Computed values

According to PBEsol ΔSCF on HSE06 geometries, an N atom (bonded to 1 H at 1.01 Å, 1 Al at 1.90 Å and 2 Ga at 1.95 Å; bonded to the added H; 1.5 Å into the Al0.25Ga0.75N from the interface at the metal face (0001) of Al0.25Ga0.75N) at interstitial H (charge +1; 1.4 Å into the Al0.25Ga0.75N from the interface at the metal face (0001) of Al0.25Ga0.75N) in a stack of Si₃N₄/Al₀.₂₅Ga₀.₇₅N structure with polar interfaces (remark: atoms' shifts narrowly missed their lab check; one small model of the interface) has a N 1s core-level shift relative to the mean binding energy inside defect-free Al₀.₂₅Ga₀.₇₅N of 1.06 eV, a N 1s binding energy shift due to initial-state effects, relative to the line averaged over the Al₀.₂₅Ga₀.₇₅N interior before the defect is introduced of 0.61 eV and a core-hole relaxation part of the N 1s chemical shift with respect to the mean line inside the defect-free Al₀.₂₅Ga₀.₇₅N of 0.45 eV.

At the HSE06 ΔSCF level, an N atom (bonded to 2 Si at 1.63 to 1.65 Å with an angle of 133°; 2.9 Å from the defect's centre; 0.3 Å into the amorphous Si3N4 from the interface) at interstitial H (charge +1; 2.2 Å into the Si from the interface) in a stack of Si₃N₄ film on the Si(001) substrate (remark: atoms' shifts narrowly missed their lab check; one small model of the interface) shows a N 1s core-level shift (CLS) referenced to the same atom in the defect-free cell of 0.79 eV.

According to PBEsol ΔSCF on r2SCAN+rVV10 geometries, an N atom (in C6H18N3Si; bonded to 2 C and Si) of reacted SiH(NMe2)3 (split into C6H18N3Si (on Pd) and H (on Pd)) on adsorbate-free Pd(111) (surface coverage 0.95 nm⁻²) (remark: not checked against measurements; other products may be lower) has a chemical shift ΔEb of the N 1s core level, vacuum-referenced by adding the adsorbate-free surface's work function, relative to N bound to 2 C and Si in an isolated HSi(NMe2)3 molecule of -0.15 eV.

According to HSE06 ΔSCF on r2SCAN+rVV10 geometries, an N atom (bonded to 2 C and Si, and to Ti of the surface) of intact adsorbed SiMe3(NMe2) on bare anatase TiO2(101) (coverage 0.86 per nm²) (remark: not checked against measurements) has a N 1s CLS (reference: N bonded to 2 C and 1 Si in gaseous TMSDMA) of 0.63 eV.

At the PBEsol ΔSCF on r2SCAN+rVV10 geometries level, an N atom (bonded to 2 C and Hf, and to Hf of the surface; one of 2 alike) of intact adsorbed Hf(NEtMe)4 on monoclinic HfO₂(1̄11) hydroxylated to 2.3 bridged and 2.3 terminal OH groups/nm² (surface coverage 0.76 nm⁻²) (remark: not checked against measurements) shows a nitrogen 1s core-level shift (CLS) from the N site with 2 C and one Hf as nearest neighbours in an isolated Hf(NEtMe)4 molecule of -0.16 eV.

According to RPBE ΔSCF on r2SCAN+rVV10 geometries, an N atom (bonded to H and 2 C, and to Ta of the surface) of intact adsorbed HNMe2 on bare cubic TaN(100), distorted (coverage 0.65 per nm²) (remark: not checked against measurements; the thin slab distorts; the surface is metastable, as it has a lower form; the slab is probably too thin, so it may be 0.4 eV off) has a core-level N 1s binding-energy shift (relative to N bonded to H and 2 C in gaseous HNMe2, after adding the adsorbate-free surface's work function) of -0.52 eV.

At the r2SCAN ΔSCF on r2SCAN+rVV10 geometries level, an N atom (bonded to 2 C and Si, and to Zr of the surface; one of 2 alike) of intact adsorbed SiH(NMe2)3 on hydroxylated m-ZrO₂(1̄11) at a bridging OH coverage of 4.5 nm⁻² (surface coverage 0.75 nm⁻²) (remark: not checked against measurements; a bond of the surface opens) shows a N 1s core-level shift relative to N bonded to 2 C and Si in gas-phase SiH(NMe2)3 of 0.16 eV, a ΔBE_initial(N 1s) vs. N bonded to 2 C and Si in SiH(NMe2)3(g) of 1.50 eV and a screening part of the nitrogen 1s chemical shift, ref. N bound to 2 C and Si in gaseous 3DMAS of -1.34 eV.

At the PBEsol ΔSCF on r2SCAN+rVV10 geometries level, an N atom (in C2H7Cl2HfN2; bonded to N, 2 C and Hf) of the adsorbed product of the step O-HfCl3* + Me2NNH2 → O-HfCl2(NHNMe2)* + HCl (earlier: HfCl4 binds at O-H and loses Cl as HCl) on α-cristobalite SiO₂(101) with 4.9 Q³ silanols/nm² (surface coverage 0.61 nm⁻²) (remark: not checked against measurements; the product may have lower forms) shows a core-level N 1s binding-energy shift (relative to N bonded to N and 2 C in gaseous Me2NNH2) of 0.44 eV.

According to HSE06 ΔSCF on r2SCAN geometries, the complex formed by Mg at the Ga position and Sc at the Ga position in GaN (charge -1, atom: N with 2 Ga at 1.90 Å, 1 Mg at 2.03 Å and 1 Sc at 2.03 Å, 2.0 Å from the defect) (remark: such values missed their lab check) has a N 1s core-electron binding energy shift (ΔCEBE) relative to the pristine lattice of -1.40 eV.

At the r2SCAN ΔSCF on r2SCAN+rVV10 geometries level, an N atom (in C6H18N3Ta; bonded to 2 C and Ta; N-C 1.44 Å, N-Ta 2.08 Å; one of 2 alike) of the adsorbed product of the step O-H* + O-Ta(NMe2)4* → (O)2Ta(NMe2)3* + HNMe2 (earlier: Ta(NMe2)5 binds at O-H and loses NMe2 as HNMe2) on hydroxylated hexagonal La₂O₃(0001) (10.0 OH/nm²) (surface coverage 0.83 nm⁻²) (remark: not checked against measurements; one of several forms of this termination; the surface is metastable, as it has a lower form; the product may have lower forms; a little less sure, as it converged slowly) shows a N 1s BE shift, ref. N bonded to 2 C and Ta in gaseous Ta(NMe2)5, averaged over 5 such atoms of -2.13 eV and a ΔEFS, final-state part of the N 1s CLS referenced to N bound to 2 C and Ta in gaseous Ta(N(CH3)2)5, mean of 5 such atoms of -0.75 eV.

According to PBEsol ΔSCF on HSE06 geometries, an N atom (bonded to 3 Si at 1.74 to 1.82 Å; 3.5 Å from the defect's centre; 1.9 Å into the amorphous Si4O5N2 from the interface) at a Si dangling bond (backed by three Si, a centre of the Pb family) with P in place of the Si (charge 0; 0.9 Å into the Si from the interface) in a stack of Si4O5N2 on Si(001) (remark: atoms' shifts narrowly missed their lab check; one small model of the interface) has a N 1s XPS peak shift toward higher binding energy from the average position inside the amorphous Si₄O₅N₂ before the defect is introduced of 0.04 eV, a N 1s initial-state shift with respect to the average binding energy in the interior of the amorphous Si₄O₅N₂ without the defect of 0.65 eV and a core-hole relaxation contribution to the N 1s chemical shift vs. the defect-free a-Si₄O₅N₂ interior average of -0.61 eV.

At the RPBE ΔSCF on r2SCAN+rVV10 geometries level, an N atom (bonded to 2 C and As, and to Cu of the surface) of intact adsorbed As(NMe2)3 on adsorbate-free Cu(111) (surface coverage 1.14 nm⁻²) (remark: not checked against measurements) shows a core-level N 1s binding-energy shift (relative to N bonded to 2 C and As in gaseous As(NMe2)3, after adding the adsorbate-free surface's work function) of 0.03 eV.

At the PBEsol ΔSCF on r2SCAN+rVV10 geometries level, an N atom (in C2H6N; bonded to 2 C, and to Si of the surface) of the adsorbed product of the step HfCp(NMe2)3 → Hf(C5H5)(NMe2)2* + NMe2* on pristine p(2×2)-reconstructed Si(100) with buckled dimers (surface coverage 0.85 nm⁻²) (remark: not checked against measurements; the product may have lower forms) shows a N 1s core-level shift (CLS) vs. N bonded to 2 C and Hf in gas-phase CpHf(NMe2)3, averaged over 3 such atoms of 0.14 eV.

According to PBEsol ΔSCF on r2SCAN+rVV10 geometries, an N atom (in C8H20N2Si; bonded to 2 C and Si) of reacted SiH2(NEt2)2 (split into C8H20N2Si (on O and Ru) and 2 × H (on Ru)) on Ru(0001) surface with a 1/4 ML p(2×2) oxygen adlayer in hcp hollow sites (surface coverage 0.57 nm⁻²) (remark: not checked against measurements; other products may be lower) has a core-level N 1s binding-energy shift (relative to N bonded to 2 C and Si in gaseous SiH2(NEt2)2, after adding the adsorbate-free surface's work function) of -0.43 eV.

At the PBEsol ΔSCF on r2SCAN+rVV10 geometries level, an N atom (bonded to 2 C and Hf, and to Al of the surface; one of 2 alike) of adsorbed HfCp(NMe2)3 (with a ligand detached from its metal) on bare AlN(10-10) (coverage 0.59 per nm²) (remark: its lab check passed, but had no case like this; partly dissociated, with a bond stretched by over 18%; at best metastable, as a reacted form is lower) shows a ΔBE(N 1s) vs. the substrate peak of 2.54 eV.

At the PBEsol ΔSCF on r2SCAN+rVV10 geometries level, an N atom (bonded to 3 H, and to Si of the surface) of intact adsorbed NH3 on bare β-Si3N4(10-10) (coverage 0.76 per nm²) (remark: not checked against measurements) shows a N 1s core-level shift with respect to N bound to 3 H atoms in gaseous NH₃ of 3.38 eV.

At the HSE06 ΔSCF on r2SCAN+rVV10 geometries level, an N atom (bonded to 3 H, and to Ge of the surface) of intact adsorbed NH3 on bare Ge(100), with buckled dimers (p(2×2)) (coverage 0.78 per nm²) (remark: not checked against measurements) shows a N 1s core-level shift with respect to N bound to 3 H atoms in gaseous NH₃ of 0.64 eV.

At the RPBE ΔSCF on r2SCAN+rVV10 geometries level, an N atom (in C9H17HfN2; bonded to 2 C and Hf, and to Ti of the surface; one of 2 alike) of the adsorbed product of the step HfCp(NMe2)3 → Hf(C5H5)(NMe2)2* + NMe2* on bare TiN(100) (coverage 0.86 per nm²) (remark: not checked against measurements; the program warned about the relaxation's electronic state; the product may have lower forms; the hole is probably overscreened in this small cell) shows a core-level N 1s binding-energy shift (relative to N bonded to 2 C and Hf in gaseous HfCp(NMe2)3, a mean over 3 such atoms, after adding the adsorbate-free surface's work function) of -1.02 eV.

According to PBEsol ΔSCF on r2SCAN+rVV10 geometries, an N atom (in C8H24N4Ta; bonded to 2 C and Ta, and to Si of the surface) of reacted Ta(NMe2)5 (split into C8H24N4Ta (on Co and Si) and C2H6N (on Si)) on (111)-oriented CoSi₂ with a bare surface ending in the atomic planes Si, Co, Si (surface coverage 0.91 nm⁻²) (remark: not checked against measurements; other products may be lower) has a core-level N 1s binding-energy shift (relative to N bonded to 2 C and Ta in gaseous Ta(NMe2)5, a mean over 5 such atoms, after adding the adsorbate-free surface's work function) of 1.08 eV.

At the PBEsol ΔSCF on r2SCAN geometries level, an N atom (bonded to 5 Ti at 2.04 to 2.11 Å; 2.1 Å from the defect's centre; 2.2 Å into the electrode from the electrode's outer plane) at a Ti vacancy (in the electrode's outer plane) in a stack of TiN(001)/amorphous SiO₂/TiN(001) with an excess of 1.7 O atoms nm⁻² (remark: atoms' shifts narrowly missed their lab check; one small model of the interface) shows a N 1s core-level shift (CLS) referenced to the same atom in the defect-free cell of -0.71 eV, an initial-state contribution to the N 1s core-level shift relative to the same atom without the defect of -0.65 eV and a N 1s chemical shift due to final-state effects, relative to the same atom in the defect-free system of -0.06 eV.

According to r2SCAN ΔSCF on r2SCAN+rVV10 geometries, an N atom (bonded to H and 2 Si, and to Ga of the surface) of intact adsorbed SiMe3(NHSiMe3) on bare GaAs(110) (coverage 0.74 per nm²) (remark: not checked against measurements) has a N 1s CLS vs. N bonded to H and 2 Si in gas-phase SiMe3(NHSiMe3) of 0.58 eV, an initial-state part of the N 1s shift (relative to N bonded to H and 2 Si in gaseous SiMe3(NHSiMe3)) of 2.66 eV and a final-state (screening) part of the N 1s shift (relative to N bonded to H and 2 Si in gaseous SiMe3(NHSiMe3)) of -2.08 eV.

According to HSE06 ΔSCF, an N atom (bonded to 1 Al at 1.93 Å, 1 Si at 1.97 Å and 3 Ga at 1.97 to 2.31 Å; bonded to the added Si; 3.6 Å into the Al0.25Ga0.75N from the interface at the metal face (0001) of Al0.25Ga0.75N) at a Ga dangling bond (backed by three N) with Si in place of the Ga (charge +2; 1.6 Å into the Al0.25Ga0.75N from the interface at the metal face (0001) of Al0.25Ga0.75N) in a stack of SiO₂/Al₀.₂₅Ga₀.₇₅N structure with polar interfaces (remark: atoms' shifts narrowly missed their lab check; one small model of the interface) has a N 1s core-level shift relative to the mean binding energy inside defect-free Al₀.₂₅Ga₀.₇₅N of 1.51 eV.

At the HSE06 ΔSCF on r2SCAN+rVV10 geometries level, an N atom (bonded to 3 Si, and to Zn of the surface) of intact adsorbed trisilylamine on hydroxylated (0001) surface of wurtzite ZnO with 5.6 bridging OH groups per nm² (surface coverage 0.92 nm⁻²) (remark: not checked against measurements; the slab has an unscreened polarization field; at best metastable, as a reacted form is lower; a bond of the surface opens) shows a N 1s core-level shift with respect to N bound to 3 Si atoms in gaseous SiH₃(NSi₂H₆) of -2.75 eV.

At the PBEsol ΔSCF on HSE06 geometries level, an N atom (bonded to 3 Ga at 1.81 to 1.89 Å; 2.7 Å from the defect's centre; 1.2 Å into the GaN from the interface at the N face (000-1) of GaN) at an N vacancy (charge +3; 3.3 Å into the GaN from the interface at the N face (000-1) of GaN) in a stack of Si3N4 on the polar faces of GaN (remark: atoms' shifts narrowly missed their lab check; one small model of the interface; a final state kept from drawing electrons into an empty level) shows a N 1s core-level shift relative to the mean binding energy inside defect-free GaN of 0.67 eV, a N 1s binding energy shift due to initial-state effects, relative to the line averaged over the GaN interior before the defect is introduced of 0.87 eV and a core-hole relaxation part of the N 1s chemical shift with respect to the mean line inside the defect-free GaN of -0.20 eV.